BeZnO2 (P3m1, no. 156), neutral V_Zn defect, 36-site supercell, all Δμ = 0 relative to the elemental phases by PBE -> ΔEf 4.73 eV
ordered Si0.25Ge0.75O2 (Immm, no. 71) by SevenNet-0 (machine-learned potential) -> formation energy -1.88 eV atom⁻¹
wolframite InTaO4 by LDA -> calculated direct band gap 3.760 eV
HfZrSi2Se2 (Imma) by LAK -> calculated band-gap energy 0.00 eV